Computed values

HSE06 gives SrGeSi5N8 [Cm] a heat of formation of -1.07 eV/atom.
r²SCAN gives SrCe2O4 [Fd-3m] a heat of formation of -3.42 eV/atom.
r²SCAN gives Na4CaCr3O12 [I-42d] a heat of formation of -2.15 eV/atom.
r²SCAN predicts that monoclinic C1 N4 Sc3 Th1 Zr1 [Cm] has a heat of formation of -1.71 eV/atom.
r²SCAN gives orthorhombic Co7 Ge4 [Cmcm] a heat of formation of 0.02 eV/atom.
GGA-PBEsol predicts that AlB2-type UB2 has a heat of formation of -0.59 eV/atom. In the lab, UB2 (P6/mmm) shows a formation enthalpy of -39.3 kcal/mol (298 K).
r²SCAN predicts that tetragonal Mg31 O40 Ru1 Zn8 [P4/m] has a heat of formation of -2.62 eV/atom.
r²SCAN predicts that monoclinic As1 P1 Ru1 [P21/c] has a heat of formation of -0.56 eV/atom.
r²SCAN predicts that orthorhombic Hg1 O3 Zn2 [Fdd2] has a heat of formation of -1.14 eV/atom.
r²SCAN gives tetragonal O48 Sn1 Sr15 Ti16 [I4mm] a heat of formation of -3.39 eV/atom.
r²SCAN predicts that monoclinic Cu1 Pd7 S8 [Pm] has a heat of formation of -0.43 eV/atom.
r²SCAN predicts that trigonal Ba8 O48 Ta14 Tc1 W1 [P312] has a heat of formation of -3.15 eV/atom.
HSE06 gives La4Mg3W3O18 [P-1] a heat of formation of -2.89 eV/atom.
r2SCAN+rVV10 gives MgCdP2S6 [C2] a heat of formation of -0.73 eV/atom.
r²SCAN gives orthorhombic Al3 Hf1 Si6 Y5 [Imm2] a heat of formation of -0.75 eV/atom.
r²SCAN predicts that Al2CS [P-4m2] has a heat of formation of -0.67 eV/atom.